Simulation summary

At the mTASK level, V5Se4 in I4/m, no. 87 shows a DOS within ~0.4 eV of E_F of 0.647 states/eV per atom.